{"compound": "CsRbKAt3", "space_group": "C2/m", "method": "DFT-r2SCAN", "CBM effective mass [m_0]": 0.29}